Computed values

At the r2SCAN+rVV10 level, a (1 0 3)-oriented surface of CuMg<sub>2</sub>AlSe<sub>4</sub> (I-42m) shows a surface energy per unit area of 0.68 J/m2. At the DFT (r2SCAN) level, a (1 1 1)-oriented surface of orthorhombic-I hafnium oxide (Pbca) shows a surface energy per unit area of 1.63 J/m2. At the DFT (r2SCAN) level, a (1 0 0)-oriented surface of Li<sub>5</sub>Cu<sub>2</sub>Ni<sub>3</sub>O<sub>10</sub> (P-1) shows a surface energy per unit area of 1.10 J/m2. According to DFT (r2SCAN), a (0 0 1)-oriented surface of Nb<sub>5</sub>Ga<sub>3</sub> (I4/mcm) has a surface energy per unit area of 2.23 J/m2. According to DFT (r2SCAN), the quadruple perovskite CeCu3Mn4O12(310) surface has a surface energy per unit area of 1.44 J/m2. According to DFT (r2SCAN), a (11-26)-oriented surface of BaCa<sub>6</sub>O(PO<sub>4</sub>)<sub>4</sub> (R-3m) has a surface energy per unit area of 0.93 J/m2. At the DFT (r2SCAN) level, a (0 0 1)-oriented surface of CuCd<sub>2</sub>InS<sub>4</sub> (Cm) shows a surface energy per unit area of 0.39 J/m2. According to DFT (r2SCAN), the (010) surface of K2SrCdSb2 (Pmc21) has a surface energy per unit area of 0.26 J/m2. At the DFT (r2SCAN) level, a (10-13)-oriented surface of K<sub>3</sub>I<sub>2</sub>Br (P-3m1) shows a surface energy per unit area of 0.17 J/m2. According to DFT (r2SCAN), a (0 1 0)-oriented surface of barium superoxide (C2/c) has a surface energy per unit area of 0.27 J/m2. At the r2SCAN+rVV10 level, a (2 1 0)-oriented surface of Rb<sub>2</sub>SrBr<sub>4</sub> (Pbam) shows a surface energy per unit area of 0.30 J/m2. According to r2SCAN+rVV10, a (1 0 0)-oriented surface of Tl<sub>2</sub>Pb<sub>2</sub>Te<sub>3</sub> (C2/c) has a surface energy per unit area of 0.33 J/m2. According to DFT (r2SCAN), a (01-15)-oriented surface of SnNb<sub>2</sub>(CP<sub>3</sub>O<sub>12</sub>)(PO<sub>4</sub>)<sub>3</sub> (R3) has a surface energy per unit area of 0.85 J/m2. At the DFT (r2SCAN) level, a (0 1 0)-oriented surface of NaSmGeO<sub>4</sub> (Pnma) (remark: may be polar) shows a surface energy per unit area of 1.28 J/m2. According to r2SCAN+rVV10, a (1 0 2)-oriented surface of chalcopyrite cadmium silicon phosphide has a surface energy per unit area of 0.97 J/m2. At the DFT (r2SCAN) level, a (0 1 0)-oriented surface of CuMgVO<sub>4</sub> (Cmcm) shows a surface energy per unit area of 0.59 J/m2. According to DFT (PBEsol), a (1 1 0)-oriented surface of La<sub>3</sub>TiO (Pm-3m) (remark: perhaps lowered by a distortion) has a surface energy per unit area of 1.08 J/m2. At the DFT (r2SCAN) level, a (1 0 0)-oriented surface of C12A7 (I-4) (remark: may be polar) shows a surface energy per unit area of 1.16 J/m2. According to DFT (r2SCAN), the (110) surface of Ta4Nb4Mo (I4/mmm) has a surface energy per unit area of 2.33 J/m2. According to DFT (r2SCAN), a (3 1 0)-oriented surface of Nd<sub>2</sub>ScSi<sub>2</sub> (P4/mbm) has a surface energy per unit area of 1.28 J/m2. At the DFT (r2SCAN) level, a (1 1 1)-oriented surface of Cu3Au-type HfRh<sub>3</sub> shows a surface energy per unit area of 2.32 J/m2. According to DFT (r2SCAN), the (102) surface of MgGa2SnN4 (I-42m) has a surface energy per unit area of 1.88 J/m2. At the r2SCAN+rVV10 level, a (1 0 0)-oriented surface of Zn<sub>2</sub>SnSiN<sub>4</sub> (Pc) shows a surface energy per unit area of 2.11 J/m2. According to DFT (r2SCAN), the (111) surface of Y2Cu2Ag (Cmmm) has a surface energy per unit area of 1.16 J/m2. According to r2SCAN+U+rVV10, the (201) surface of TiV2O6 (Cm) (remark: may be polar) has a surface energy per unit area of 0.85 J/m2. According to DFT (r2SCAN), the (111) surface of Be15GaSn16P32 (P-4) has a surface energy per unit area of 0.92 J/m2. At the DFT (r2SCAN) level, a (0 0 1)-oriented surface of lithium calcium silicate (I-42m) shows a surface energy per unit area of 1.03 J/m2. According to r2SCAN+rVV10, a (1 1 0)-oriented surface of ordered In<sub>0.25</sub>Al<sub>0.75</sub>As (P-43m) has a surface energy per unit area of 0.90 J/m2. At the DFT (r2SCAN) level, a (1 1 0)-oriented surface of Fe<sub>3</sub>Sn<sub>7</sub> (Im-3m) shows a surface energy per unit area of 0.63 J/m2. According to DFT (r2SCAN), a (1 3 1)-oriented surface of Ca<sub>2</sub>Ga<sub>3</sub> (Fdd2) has a surface energy per unit area of 0.90 J/m2. According to DFT (r2SCAN), a (1 0 0)-oriented surface of Tm<sub>3</sub>ZnN (Pnma) has a surface energy per unit area of 1.48 J/m2. At the DFT (r2SCAN) level, a (10-12)-oriented surface of Cs<sub>3</sub>Bi<sub>2</sub>Cl<sub>6</sub>F<sub>3</sub> (P-3m1) shows a surface energy per unit area of 0.15 J/m2.